r²SCAN predicts that an In atom (bonded to 6 O; 3.97 Å from the defect) at an O vacancy holding one H (charge -1; as H on metal; the missing O was bonded to 3 In; nearest metals In at 1.8 Å, In at 2.0 Å, In at 2.5 Å, Zn at 2.6 Å and In at 3.6 Å) in amorphous multicomponent oxide with In, Ga and Zn cations in a mole ratio of 3:1:1 (remark: such values missed their lab check, which had only other elements; a learned potential made the glass; metals trap two of the electrons, and in HSE06 such forms are almost never as stable as charge +1) has a ¹¹⁵In NMR quadrupolar coupling parameter C_Q of -176 MHz and an EFG asymmetry parameter η of 0.46.
r2SCAN with a full core hole predicts that an O atom (neighbours Ga at 1.81 Å (which has 4 O), In at 2.12 Å (6 O), In at 2.32 Å (6 O)) in glassy InGaZnO4 (defect-free, quenched sample 5, 1 eV broadening, energy scale calibrated to ZnO's measured peak) (remark: not checked against measurements; a learned potential made the glass) has an O K-edge absorption cross section at the 1st of 5 peaks of 0.91 Mb, an O K-edge absorption cross section at the 2nd of 5 peaks of 0.77 Mb, an O K-edge NEXAFS cross section at the 3rd of 5 maxima of 0.90 Mb, an O K-edge NEXAFS peak height (absolute cross section, 4th of 5 peaks) of 0.42 Mb and an O K-edge NEXAFS peak height (absolute cross section, 5th of 5 peaks) of 0.44 Mb.
r²SCAN predicts that an In atom (bonded to 5 O at 2.09 to 2.21 Å) in amorphous In-Ga-Zn oxide (In:Ga:Zn = 2:2:1) (defect-free, quenched sample 2) (remark: such values missed their lab check, which had only other elements; a learned potential made the glass) has a ¹¹⁵In NMR quadrupolar coupling parameter C_Q of -161 MHz and an EFG asymmetry parameter η of 0.37.
ωB97M-V//ωB97X-D3(BJ) predicts that the dissociative attachment process e + SbHCl → H⁻ + SbCl in the gas phase (remark: not checked against measurements) has a 0 K thermochemical threshold energy of 1.76 eV.
r2SCAN+rVV10 gives the reaction Ru(EtCp)(NC4H4) → C11H12NRu* + H* (by C-H scission; Ru(EtCp)(NC4H4) = (ethylcyclopentadienyl)(pyrrolyl)ruthenium) at a full inhibitor layer of butanethiol (bound by BuSH → C4H9S* + ½ H2; 5.7 per nm²), less one molecule per cell, on Ru (0001), bare (1.57 nm² cell) (remark: an unconfirmed saddle) a Bader charge of the reacting C atom at the transition state of -0.22 e and a Bader charge of the reacting H atom at the transition state of 0.00 e.
B2GP-PLYP-D3(BJ)//ωB97X-D3(BJ) predicts that the gas-phase dissociative electron attachment e⁻ + PH2Me → PH2 + CH3⁻ (remark: not checked against measurements) has a 0 K thermochemical threshold energy of 2.97 eV.
CCSD(T)//ωB97X-D3(BJ) gives O-atom loss on electron ionization of gaseous RuOF3 (products: RuF3⁺ + O + 2 e⁻) (remark: not checked against measurements; some of this molecule's thresholds have a large triples correction; a ground state's spin is unsure) a 0 K thermochemical threshold energy of 14.74 eV.
transition-state theory on optB88-vdW//r2SCAN+rVV10 gives tetrakis(dimethylamido)titanium adsorbed on Cu (111), bare (0.88 nm² cell, gas at 10 Pa) (remark: not checked against measurements; crowded by its periodic images) a log10(θ) at adsorption-desorption equilibrium for the intact molecule, 250 °C, reactions ignored of -6.8.
LAK on r2SCAN geometries gives an In atom (bonded to 6 O; 2.67 Å from the defect) at interstitial H (charge +1; as a hydroxyl; nearest metals In at 2.6 Å, In at 2.7 Å, In at 2.9 Å, In at 3.0 Å and In at 3.2 Å) in amorphous In-Zn oxide (In:Zn = 5:1) (remark: such values missed their lab check, which had only other elements; a learned potential made the glass; the sign means little, as η is near 1) a ¹¹⁵In NMR quadrupolar coupling parameter C_Q of -219 MHz.
r²SCAN gives diffusion of interstitial zirconium in 4H-SiC (path: the lowest for long-range travel within one plane, charge +4) (remark: not checked against measurements) a migration energy E_m at ΔV/V_0 = -1.5% (hydrostatic) of 1.846 eV, a migration energy E_m at ΔV/V_0 = +1.5% (hydrostatic) of 1.880 eV, an E_m at -2% biaxial (001) in-plane strain of 1.664 eV, an E_m at +2% biaxial (001) in-plane strain of 1.970 eV, a lowest migration barrier over all orientations with uniaxial stress along [100] giving -1% strain of 1.799 eV and a lowest migration barrier over all orientations with uniaxial stress along [100] giving +1% strain of 1.850 eV.
ωB97M-V/SMD//B3LYP-D4 with 12 explicit outer waters gives aqueous [Hg(NH3)(H2O)5]²⁺ (octahedral, singlet) a net IAO charge on the outer-sphere waters of 0.50 e.
r2SCAN ΔSCF gives Si on Hf's site next to a vacancy of O in monoclinic HfO2 (P21/c) (charge -2, on the O site with 3 Hf at 2.04 to 2.14 Å, atom: O with 1 Si at 1.76 Å and 2 Hf at 2.05 to 2.17 Å, 1.8 Å from the defect) (remark: such values missed their lab check) an O 1s core-level shift relative to the same site in the perfect crystal of -0.23 eV, an O 1s binding energy minus its site-averaged value in the defect-free lattice of -0.47 eV, an O 1s BE shift due to initial-state effects, relative to the same lattice site in the pristine bulk of -0.19 eV and a screening contribution to the O 1s binding-energy shift with respect to the corresponding site in the pristine crystal of -0.04 eV.
transition-state theory with Eckart tunneling on CCSD(T)//ωB97X-D3(BJ) gives the gas-phase reaction SiH3CH3 + HCl → SiH3Cl + CH4 (remark: the same calculation in ωB97M-V missed its lab check on rates) a log10 of the high-pressure-limit rate constant (cm³ molecule⁻¹ s⁻¹) at 100 °C of -38.2, a log10 of the high-pressure-limit rate constant (cm³ molecule⁻¹ s⁻¹) at 200 °C of -32.8, a log10 of the high-pressure-limit rate constant (cm³ molecule⁻¹ s⁻¹) at 300 °C of -29.2 and a log10 of the high-pressure-limit rate constant (cm³ molecule⁻¹ s⁻¹) at 400 °C of -26.7.
r2SCAN-D4//ωB97X-D3(BJ) predicts that the gas-phase dissociative ionization e⁻ + tBu-dad → (CH3)3CNCHCHNC(CH2)(CH3)2⁺ (rearranged) + H + 2 e⁻ (parent molecule: 1,4-di-tert-butyl-1,4-diazabutadiene) has a 0 K thermochemical threshold energy of 8.80 eV.
RPBE//r2SCAN+rVV10 predicts that the reaction H* + H* → H2(g) (recombinative desorption) at the two atoms of one dimer (Si-H and Si-H) on hydrogen-terminated Si(001)-2×1 surface, in-plane strain −3.0% (positive = tensile) (2.22 nm² cell) (remark: not checked against measurements) has a net reaction energy to the desorbed, separated products of 1.79 eV, a surface reaction energy excluding product desorption of 1.81 eV and an energy of desorption of the gaseous product of -0.02 eV.
rev-vdW-DF2 predicts that CCHCHCO adsorbed on Rh(111) precovered with 6.0 O per nm² (1.01 nm² cell) (remark: the layer rearranges into a higher form than its reference, and a lower one may exist) has a shortest C-Rh distance (adsorbate C, surface Rh) of 1.93 Å, a shortest O-Rh distance (adsorbate O, surface Rh) of 2.13 Å, a length of the longest C-C bond within the adsorbed species of 1.45 Å, an intramolecular C–H bond length of the adsorbed species of 1.09 Å and an intramolecular C–O bond length of the adsorbed species of 1.25 Å.
PBEsol on HSE06 geometries gives zinc at the aluminum position (Zn_{Al}) in sapphire (Al2O3) (charge +1, spin 1, about C3 symmetry, nucleus: O with 4 Al at 1.86 to 1.99 Å, 3.81 Å from the atom with the most spin, mean of 3 alike) a ¹⁷O A_iso of -1.63 MHz, an axial component of the ¹⁷O hyperfine tensor, (A∥ − A_iso)/2 of -2.59 MHz, a nuclear quadrupole coupling constant of ¹⁷O of 2.24 MHz and a local spin population from Voronoi analysis of 0.032 electrons.
ωB97M-V//r2SCAN+rVV10 predicts that the etch reaction HfF4(s) + 3 HCOOH(g) → HfF(HCOO)3(g) + 3 HF(g) of bulk HfF4 (C2/c) (remark: only r2SCAN+rVV10 has a lab check's verdict) has a ΔE_rxn per atom removed (overall reaction) of 3.07 eV.
r²SCAN predicts that an In atom (bonded to 6 O; 3.62 Å from the defect) at interstitial H (charge +1; as a hydroxyl; nearest metals In at 2.6 Å, In at 2.8 Å, In at 2.8 Å, In at 3.0 Å and Ga at 3.1 Å) in amorphous In-Ga-Zn oxide (In:Ga:Zn = 2:1:1) (remark: not checked against measurements; a learned potential made the glass; without the cell's charged background, about 0.2 eV higher per unit of positive charge; with the core hole its sign may differ) has an In 1s XPS binding energy shift (initial-state approximation) referenced to the mean of all In sites in the defect-free film of -0.39 eV and an initial-state chemical shift of the In 1s XPS binding energy from the same atom's defect-free value of 0.09 eV.
optB88-vdW//rev-vdW-DF2 gives the splitting of SiH3SiH2* into SiH3* and SiH2* on the NbSi2(10-12) surface with silicon as the outermost layer (remark: not checked against measurements) a reaction energy relative to isolated adsorbed species, without coadsorbate interactions of -0.48 eV.
LAK on r2SCAN geometries gives 4H-SiC (P63mc) with Al on 0.781% of the Si sites (3.8×10²⁰ cm⁻³) (periodic array of neutral dopants, site beside 4 C (hexagonal), at the undoped r2SCAN lattice, site symmetry 3m, no spin-orbit coupling) (remark: not checked against measurements; another form is close in energy, and other methods may prefer it) a p/N_A of 1.
r2SCAN+rVV10 gives HI adsorbed on bare Co(0001) (coverage 1.19 per nm², reacted: split into I (on Co) and H (on Co), 1 I-H bond opened) (remark: this method missed its lab check; other products may be lower) a reactive adsorption energy from the gas (negative if exothermic) of -2.97 eV.
RPBE predicts that a single Ru adatom on Ir-substituted Ta(110) (Ir in 1/4 of the top layer) (remark: the same calculation in r2SCAN+rVV10 missed its lab check on metal adatoms; the added element's arrangement is assumed) has an adatom adsorption energy, E_ads = E(slab+atom) − E(slab) − E(atom) of -5.788 eV.
r2SCAN + spin-orbit coupling + Boltzmann transport with a constant mean free path predicts that Chevrel-phase NaMo6Se8 (r2SCAN structure) (remark: the same calculation in r2SCAN missed its lab check) has a low-field Hall coefficient R_0 for H ∥ a at T = 295 K of 16.0 ×10⁻¹⁰ m³/C, an ordinary Hall resistivity per unit field ρ_H/B at 295 K for weak B along c (negative for electron-like conduction) of 6.18 ×10⁻¹⁰ m³/C and an ordinary R_H at 295 K (low-field limit, directional average, negative if electron-like) of 12.7 ×10⁻¹⁰ m³/C.